## Li2SnO3 (C2/m)
r2SCAN results
shear modulus: 58 GPa
Young's modulus: 145 GPa

## Ba2NbO4 (I4/mmm)
r2SCAN+rVV10 results
shear modulus: 56 GPa
Young's modulus: 148 GPa

## K2HgSnS4 (I-42m, no. 121)
r2SCAN+rVV10 results
shear modulus: 17 GPa
Young's modulus: 42 GPa

## Li2MnN (P6/mmm, no. 191)
r2SCAN results
shear modulus: 56 GPa
Young's modulus: 134 GPa

## Ba3SnP3 (P21/c)
r2SCAN+rVV10 results
shear modulus: 23 GPa
Young's modulus: 58 GPa

## AlVO4 (aluminium vanadate) (C2/m, no. 12)
r2SCAN results
shear modulus: 87 GPa
Young's modulus: 225 GPa

## RbBr3 (rubidium tribromide) (Pnma, no. 62)
r2SCAN+rVV10 results
shear modulus: 6 GPa
Young's modulus: 15 GPa

## V3MoC3 (I-43m)
r2SCAN results
shear modulus: 177 GPa
Young's modulus: 432 GPa